Calculated properties

Compound, Symmetry, Functional, Remark, Energy of mixing from In3GaAsSb3 and In3AlAsSb3 in the R3m structure [meV/atom]
In₆AlGaAs₂Sb₆, Cm, HSE06, doubtful: it includes the strain energy of another functional's geometry, 0.495